gaseous AlCCl2H3O in the saturated vapor over solid Al3(OMe)3Cl6, 4 formula units per primitive cell of the P21/c molecular crystal; rev-vdW-DF2 (remark: this method missed its lab check on differences between like compounds; melting and decomposition are ignored; this method overstates metal-organics' vapor pressures, on average over tenfold; this functional's sublimation energies depend on the pseudopotentials); mole fraction (at the temperature where the vapor pressure is 1 Torr) 1e-11
gaseous LaC12H42N3Si6 in the saturated vapor over solid La2(C4H14NSi2)6 (C4H14NSi2 has SMILES C[SiH](C)[N-][SiH](C)C), 2 formula units per primitive cell of the P-1 molecular crystal; r2SCAN-D4//rev-vdW-DF2 (remark: the same calculation in rev-vdW-DF2 missed its lab check on differences between like compounds; melting and decomposition are ignored; this method overstates metal-organics' vapor pressures, on average over tenfold); mole fraction (at the temperature where the vapor pressure is 1 Torr) 1
gaseous TaI5 in the saturated vapor over solid Ta2I10, molecular solid, space group P-1, 1 formula unit in the primitive cell, assumed isostructural with the niobium analog; r2SCAN-D4//rev-vdW-DF2 (remark: the same calculation in rev-vdW-DF2 missed its lab check on differences between like compounds; melting and decomposition are ignored; the crystal's vibrations may need more k-points); mole fraction (at the temperature where the vapor pressure is 1 Torr) 1
gaseous TaCl5 in the saturated vapor over solid Ta2Cl10, 3 formula units per primitive cell of the C2/m molecular crystal; PBE0-D4//rev-vdW-DF2 (remark: the same calculation in rev-vdW-DF2 missed its lab check on differences between like compounds; melting and decomposition are ignored); mole fraction (at the temperature where the vapor pressure is 1 Torr) 1
gaseous CuC9H19N2O in the saturated vapor over solid Cu2(C9H19N2O)2 (C9H19N2O has SMILES CCOC(=NC(C)C)[N-]C(C)C), 2 formula units per primitive cell of the P21/c molecular crystal; rev-vdW-DF2 (remark: this method missed its lab check on differences between like compounds; melting and decomposition are ignored; this method overstates metal-organics' vapor pressures, on average over tenfold; a very soft mode may overstate the entropy and pressure; this functional's sublimation energies depend on the pseudopotentials); mole fraction (at the temperature where the vapor pressure is 1 Torr) 2.7e-22
gaseous Ta2Br10 in the saturated vapor over solid Ta2Br10, 3 formula units per primitive cell of the C2/m molecular crystal; PBE0-D4//rev-vdW-DF2 (remark: the same calculation in rev-vdW-DF2 missed its lab check on differences between like compounds; melting and decomposition are ignored); mole fraction (at the temperature where the vapor pressure is 1 Torr) 1.2e-05
gaseous ZnC10H20N2S4 in the saturated vapor over solid Zn2(S2CNEt2)4, 2 formula units per primitive cell of the P21/c molecular crystal; rev-vdW-DF2 (remark: this method missed its lab check on differences between like compounds; melting and decomposition are ignored; this method overstates metal-organics' vapor pressures, on average over tenfold; this functional's sublimation energies depend on the pseudopotentials); mole fraction (at the temperature where the vapor pressure is 1 Torr) 1
gaseous Al2(C4H7O3)2(Me)4 in the saturated vapor over solid Al2(C4H7O3)2(Me)4 (C4H7O3 has SMILES COC(=O)C(C)[O-]), molecular crystal, space group P21/c, 2 formula units per primitive cell, hypothetical packing copied from the Ga analogue; r2SCAN-D4//rev-vdW-DF2 (remark: the same calculation in rev-vdW-DF2 missed its lab check on differences between like compounds; melting and decomposition are ignored; this method overstates metal-organics' vapor pressures, on average over tenfold); mole fraction (at the temperature where the vapor pressure is 1 Torr) 0.99
gaseous W2Cl10 in the saturated vapor over solid W2Cl10, molecular solid, space group P-1, 1 formula unit in the primitive cell, assumed isostructural with the molybdenum analog; rev-vdW-DF2 (remark: this method missed its lab check on differences between like compounds; melting and decomposition are ignored; the crystal's vibrations may need more k-points; the crystal's electronic state is unsure; this functional's sublimation energies depend on the pseudopotentials); mole fraction (at the temperature where the vapor pressure is 1 Torr) 0.00051
gaseous GaC3H7S2 in the saturated vapor over solid Ga2(C2H4S2)2(Me)2 (C2H4S2 has SMILES [S-]CC[S-]), molecular crystal, space group P-1, 1 formula unit per primitive cell; r2SCAN-D4//rev-vdW-DF2 (remark: the same calculation in rev-vdW-DF2 missed its lab check on differences between like compounds; melting and decomposition are ignored; this method overstates metal-organics' vapor pressures, on average over tenfold; a free molecule has an imaginary mode); mole fraction (at the temperature where the vapor pressure is 1 Torr) 0.061
gaseous AlCl3 in the saturated vapor over solid AlCl3, layered, space group C2/m, Z = 2 per primitive cell; PBE0-D4//rev-vdW-DF2 (remark: the same calculation in rev-vdW-DF2 missed its lab check on differences between like compounds; melting and decomposition are ignored); mole fraction (at the temperature where the vapor pressure is 1 Torr) 0.0024
gaseous InC4H12Sb in the saturated vapor over solid In3(C2H6Sb)3(Me)6 (C2H6Sb has SMILES [CH3][Sb-][CH3]), 4 formula units per primitive cell of the P21/c molecular crystal; r2SCAN+rVV10//rev-vdW-DF2 (remark: the same calculation in rev-vdW-DF2 missed its lab check on differences between like compounds; melting and decomposition are ignored; a very soft mode may overstate the entropy and pressure); mole fraction (at the temperature where the vapor pressure is 1 Torr) 0.0012